* SrSbO₂Cl in P2₁/m: r2SCAN+rVV10 formation energy from the elements -2.3 eV per atom